Calculated properties

rVV10 run on Ti₂CF₂ MXene finished: density of states within about 0.2 eV of the Fermi energy = 0.387 states/eV per atom
DFT-r2SCAN run on TaNbCrRu (1 1 0) surface in P4mm, 6.6 Å thin film finished: magnetic moment = 0.43 Bohr magnetons per atom
DFT-PBEsol run on Ir₂NiGe₄ in C2/m (remark: without LO-TO splitting) finished: highest-frequency Γ mode without LO–TO splitting = 285 cm⁻¹
PET-OMat-S (machine-learned potential) run on ReCr₅ in P-1 finished: average volume per atom = 12.2 Å³/atom
DFT-r2SCAN run on TiNi₃Si₄ in Pmc2₁, neutral nickel vacancy (VNi) (8-fold site), 32-atom host supercell finished: mean radial displacement of the defect's first coordination shell (positive outward) = -0.064 Å, displacement d_max of the most displaced host atom = 0.098 Å
DFT-HSE06 run on Ni6In2C in P4/mmm, Cl substituting for C, 1 in 4 finished: ΔE_sub = 1.28 eV
DFT-r2SCAN run on Ta₂IrAl₃ in P6₃/mmc, neutral iridium antisite on the aluminum site (IrAl), 36 atoms per supercell, pure elements as reference finished: formation enthalpy = -0.19 eV
DFT-HSE06 run on CaMgF₄ (0 0 1) surface in C2/c, 7.8 Å thin film finished: surface formation energy = 0.62 J m-2
HSE12s run on LaRuGeSi₂ in I4mm, strontium substitutional on lanthanum (SrLa), substitution level 1/9 finished: density of states within about 0.4 eV of the Fermi energy = 0.305 states/eV per atom
DFT-r2SCAN run on PdCu₅Zn₆ in C2/m, lithium substitutional on zinc (LiZn) (next to 6 Cu, 2 Pd and 4 Zn), substitution level 1/18 (remark: doubtful: it relaxed to a cell whose proportions differ from the given one's by over 8%) finished: density of states within about 0.4 eV of the Fermi energy = 0.246 states/eV per atom
AK13 run on In3Ga3WO12 in R3 finished: computed widest band gap in the vicinity of the Fermi level = 3.365 eV, computed highest occupied to lowest unoccupied eigenvalue gap = 3.365 eV
WC run on BaMgAu in P4/nmm, (101) surface, 7.9 Å film finished: density of states within about 0.2 eV of the Fermi energy = 0.697 states/eV per atom
BLYP run on RhAu₂Bi₄ in C2/m, neutral bismuth vacancy (VBi) (site 1 of 3), 28 atoms per supercell, pure elements as reference (remark: doubtful: it includes the strain energy of another functional's geometry) finished: formation enthalpy = 0.13 eV
PET-OMat-S (machine-learned potential) run on Zr₂PtGe in P2₁/m finished: average volume per atom = 19.6 Å³/atom
DFT-PBEsol run on Sc₃GeS₂, (001)-oriented slab, t_film ≈ 11 Å, surface ∥ parent {110}_cubic, outermost Sc → Y finished: density of states within about 0.2 eV of the Fermi energy = 0.409 states/eV per atom
DFT-PBEsol run on CaGa₂SiN₄ (1 0 0) surface in I-42m, 9.8 Å thin film finished: computed band gap = 0.52 eV
DFT-r2SCAN run on Ti2W2CN in I-4m2, (100) surface, 8.4 Å film finished: electron work function = 3.93 eV
DFT-HSE06 run on Sc4PAsBiSb in Imma finished: computed band gap = 0.00 eV
optB88-vdW run on L12 Pt3In in Pm-3m finished: density of states within about 0.4 eV of the Fermi energy = 0.702 states/eV per atom
PET-OMat-S (machine-learned potential) run on Cs₂AgCl₇ in I4/mmm (remark: without LO-TO splitting) finished: highest-frequency Γ mode without LO–TO splitting = 337 cm⁻¹
mBEEF run on W3MoC4, (100) film, about 7 Å thick ({11-20} on the underlying hexagonal axes) (remark: doubtful) finished: density of states within about 0.2 eV of the Fermi energy = 0.326 states/eV per atom
HISS run on TaPt₈ (0 0 1) surface in I4/mmm, 3.9 Å thin film finished: density of states within about 0.2 eV of the Fermi energy = 0.452 states/eV per atom
PBEsol+D3 run on In₄AlP₂Sb₃ (1 0 0) surface in C2, 4.9 Å thin film finished: EA = 4.33 eV
HISS run on LaPbSbO₆ in P312 finished: computed minimum direct band gap = 4.726 eV
DFT-PBEsol run on B2 IrAl in Pm-3m, gold substitutional on aluminum (AuAl), substitution level 1/16 finished: density of states within about 0.4 eV of the Fermi energy = 0.209 states/eV per atom
DFT-PBEsol run on RhCo2Al3 in P4/mmm finished: density of states within about 0.2 eV of the Fermi energy = 0.431 states/eV per atom, spin polarisation of the electronic states near the Fermi level = 12.47 %, maximum local spin moment = 0.088 μB
HSE12s run on IrNi₅Zn₆ in Cmmm finished: density of states within about 0.4 eV of the Fermi energy = 0.257 states/eV per atom
r2SCAN+SOC run on Au₄InSn₂ in Pbam (remark: doubtful: it includes the strain energy of another functional's geometry) finished: E_form = -0.09 eV atom⁻¹
r2SCAN+rVV10 run on orthorhombic ZnSiN2 in Pna21, Nb substituting for Si, 1 in 8 finished: total spin moment per cell = 1 μB, maximum local spin moment = 0.488 μB
rMS-RPBEl run on Zr₃Sc₃Sn₂ in Fmmm finished: average volume per atom = 22.5 Å³/atom
PET-OMat-S (machine-learned potential) run on Fe₂PtNi in I-4m2 finished: wavenumber of the lowest-lying optical phonon at the Brillouin zone centre (negative if imaginary) = 148.6 cm⁻¹
DFT-HSE06 run on VAl₄O₇ in Cmcm, tantalum substitutional on vanadium (Ta_V), substitution level 1/4 (remark: doubtful) finished: ΔE_sub = 3.88 eV